Calculated properties

1. SrAlInGe<sub>2</sub>O<sub>8</sub> (P3): rev-vdW-DF2 (remark: doubtful) hole effective mass m<sub>h</sub>* harmonically averaged over directions 6.344 m0